Simulation summary

compound & symmetry & system & method & remark & result \\
\hline
HCp adsorbed on the molybdenum (321) surface & - & - & r2SCAN+rVV10//rev-vdW-DF2 & the same calculation in rev-vdW-DF2 missed its lab check on binding energies & harmonic Gibbs free energy of adsorption at 10 Pa and 200 °C -1.65 eV; harmonic Gibbs free energy of adsorption at 10 Pa and 300 °C -1.37 eV; harmonic Gibbs free energy of adsorption at 10 Pa and 400 °C -1.10 eV \\
IrAl & Pm-3m & isolated [110] wire in vacuum, 0.49 nm in diameter,, 6 atoms per repeat, as Al3Ir3 & RPBE on rescaled r2SCAN geometries & functionals differ widely on its moments; its moments gain little, and may vanish with more k-points & calculated band gap energy E_g 0.03 eV \\
Si(100)-(2×1) surface with every surface dimer terminated by one H per atom & - & etch step (*Si)2(*SiH)SiH + Br2(g) → (*Si)2SiHBr + *SiHBr (Br2 breaking the Si-Si dimer bond), 1.18 nm² cell & r2SCAN+rVV10 & - & length of the new Si-Br bond in the product (shorter of two) 2.23 Å; length of the new Si-Br bond in the product (longer of two) 2.23 Å \\
4H-SiC & - & point defect Fe_{i}, net spin 1 μB at charge -1 and 0 μB at charge -2 & r2SCAN & such energies were too low in their lab check & vertical photoionization energy for electron emission from charge state -2 0.61 eV; vertical optical emission energy, defect to valence band, charge -2 before capture 2.00 eV; vertical absorption energy for exciting a valence band electron to the defect at charge -1 2.59 eV \\
a-InGaZnO4 cooled at a rate of 3 × 10¹² K/s & - & In atom (bonded to 5 O; 3.51 Å from the defect) at interstitial H (charge -1; as a hydroxyl; nearest metals In at 2.5 Å, In at 2.5 Å, In at 2.7 Å, Zn at 2.8 Å and Zn at 2.8 Å) & r2SCAN & such values missed their lab check, which had only other elements; a learned potential made the glass; it may ionize in a larger cell; metals trap two of the electrons, and in HSE06 such forms are almost never as stable as charge +1; includes a lasting rearrangement of the glass; the sign means little, as η is near 1 & QCC C_Q for In-115 303 MHz; η (EFG) 0.97 \\
CH3CH2CH_ads on ruthenium (10-15) & - & - & rev-vdW-DF2 & this method missed its lab check & formation energy (reference species: CH4(g), H2(g)) 1.43 eV \\
fluorine-doped silicate glass (SiOF) with 7 at% F (Si36F8O68 supercell) & - & reaction Si-O + H2O → Si-OH + H-O of one molecule with one Si-O bond, at one 1.63 Å bond picked as typical, with the attacked Si bonded to 4 O, and the leaving O to 2 Si at an angle of 130° to the bond & r2SCAN+rVV10 & the glass is a bond-switching model & calculated zone-centre energy gap of the cell prior to the molecule's arrival 6.45 eV; calculated E_g(Γ) of the cell in the reactant complex 6.12 eV; calculated zone-center band gap of the transition-state supercell 6.34 eV; calculated E_g(Γ) of the product cell 6.03 eV \\
clean anatase TiO2(101) with adsorbed C2H4 & - & coverage 0.86 per nm², intact & r2SCAN+rVV10 & - & adsorption energy (negative if bound) -0.58 eV \\